DFT (PBEsol) run on LaIn2BiTe4 in P2/m, No. 10 finished: ΔHf = -0.58 eV atom⁻¹
SevenNet-0 (machine-learned potential) run on Mg3VIr4 in R-3m, No. 166 finished: ΔHf = -0.42 eV atom⁻¹
optPBE-vdW run on Nb2Pd in P4/nmm finished: ΔHf = -0.23 eV atom⁻¹
DFT (PBEsol) run on Ca2Nb2Ni11Pd in I4/mmm, No. 139 finished: ΔHf = -0.12 eV atom⁻¹
RPA@r2SCAN run on TiSnPtS6 in P3m1, No. 156 finished: ΔHf = -0.86 eV atom⁻¹
PET-OMAD-S (machine-learned potential) run on Ba4SSe3 in Cmmm finished: ΔHf = -2.05 eV atom⁻¹
BLYP run on Mg3La3IrPd2 in P-62m, No. 189 (remark: doubtful: it includes the strain energy of another functional's geometry) finished: ΔHf = -0.78 eV atom⁻¹
SOGGA run on Sc2GeSe in Fmmm, No. 69 (remark: doubtful: it includes the strain energy of another functional's geometry) finished: ΔHf = -1.27 eV atom⁻¹
MS1 run on BaAg2MnS4 in I222, No. 23 (remark: doubtful: it includes the strain energy of another functional's geometry) finished: ΔHf = -0.77 eV atom⁻¹
SevenNet-0 (machine-learned potential) run on CrIr2 in Cmcm, No. 63 finished: ΔHf = -0.19 eV atom⁻¹
RPA@r2SCAN run on W2Mn3Co in R-3m, No. 166 finished: ΔHf = -0.01 eV atom⁻¹
r2SCAN+rVV10 run on CoFe7 in Fm-3m finished: ΔHf = 0.09 eV atom⁻¹
HSE06 hybrid DFT run on Fe9Co2Ni in P4/mmm, No. 123 finished: ΔHf = -0.20 eV atom⁻¹
r2SCAN meta-GGA run on Fe2Pt2Pd5 in C2/m, No. 12, ferromagnetic (remark: doubtful: it includes the strain energy of another functional's geometry) finished: ΔHf = -0.16 eV atom⁻¹
HSE06 hybrid DFT run on Au4InSn2Sb in Pmm2, No. 25 finished: ΔHf = -0.09 eV atom⁻¹
r2SCAN meta-GGA run on Sr2IrBiO6 in P-1, No. 2 (remark: not the ground state; doubtful) finished: ΔHf = -1.89 eV atom⁻¹